Calculated properties

r2SCAN meta-GGA run on CdZnSe2 (#186) finished: lowest optical phonon at the zone centre (negative if imaginary) = 31.11 cm⁻¹